| crystal | symmetry | case | theory | magnetic moment [μ_B/atom] |
|---|---|---|---|---|
| CoNi2Zn | I4/mmm | - | HSE | 0.76 |
| FePd3Cu | Cmcm | (110) facet, 7.6 Å thick film | GGA-PBEsol | 0.84 |
| Fe4Co3Pd | I41/amd | - | TM | 2.13 |
| cobalt | P6/mmm | (0001) facet, 4.0 Å thick film | GGA-PBEsol | 1.75 |